crystal & symmetry & system & theory & remark & result \\
\hline
La2FeAlO6 & R-3 & - & PBEsol+DMFT & not the ground state & largest lasting moment of a d shell in the paramagnet 4.682 μB; largest instantaneous moment of a d shell 4.711 μB \\
SbAt3 & R-3 & sheet, 1 layer & r2SCAN+D3(BJ) & - & formation energy -0.45 eV/atom \\
ZrTeS4 & C2/m, no. 12 & - & rVV10 & - & electron effective mass 0.21 m_e \\
NbRh & Pmma & Ag substituting for Nb (site 1 of 2), 1 in 12 & HSE06 hybrid DFT & - & substitution energy 1.22 eV \\